| Formula | Space group | System | Method | Remark | Result |
|---|---|---|---|---|---|
| α-quartz SiO2 | P3_221, #154 | O(i)–O(i) complex, charge -1, spin 1/2, about C1 symmetry, nucleus: Si with 4 O at 1.61 to 1.62 Å, 2.92 Å from the atom with the most spin | HSE06 | the isotropic part lacks core polarization | ²⁹Si principal hyperfine coupling constant (smallest in magnitude) 0.04 MHz; intermediate-magnitude principal value of the ²⁹Si hyperfine tensor 1.76 MHz; ²⁹Si HF tensor principal value A_ii (largest in magnitude) 1.78 MHz |
| step with initial state CN* and final state C* + N* on Ir (211) | - | - | harmonic transition-state theory on RPBE//rev-vdW-DF2 | - | log10 k_fwd (s⁻¹) at 200 °C 1.1; log10 k_fwd (s⁻¹) at 300 °C 3.2; log10 k_fwd (s⁻¹) at 400 °C 4.7; base-10 logarithm of the per-site reverse rate constant in s⁻¹ at 300 °C and unit coverages 0.7 |
| 3C-SiC (F-43m) with Sb on 3.7% of the Si sites (1.8×10²¹ cm⁻³) | - | periodic array of neutral dopants, at the undoped r2SCAN lattice, no spin-orbit coupling | LAK on r2SCAN geometries | the same calculation in HSE06 missed its lab check | rigid-band conductivity effective mass of the pure host at the same free-electron density 0.388 m0; rigid-band unscreened plasma energy of the pristine host at equal electron density 2.52 eV |
| gas-phase dissociative electron attachment e⁻ + GeH2Ph → GeH2⁻ + Ph | - | - | B2GP-PLYP-D3(BJ)//ωB97X-D3(BJ) | not checked against measurements | E_th (thermochemical, 0 K) 1.72 eV |